Calculated properties

* TaAl3 in Pm-3m: DFT-r2SCAN formation enthalpy -0.19 eV atom⁻¹ [lab value: TaAl3 (I4/mmm): formation enthalpy -26.1 kcal/mol, or -0.283 eV/atom (298 K)]
* Ru4TeSe7 in R3: r²SCAN+rVV10 formation enthalpy -0.51 eV atom⁻¹
* K2NbMo7S16 in P1: DFT-r2SCAN formation enthalpy -1.01 eV atom⁻¹
* AuMo4Pd in P2/m, #10: DFT-r2SCAN formation enthalpy 0.03 eV atom⁻¹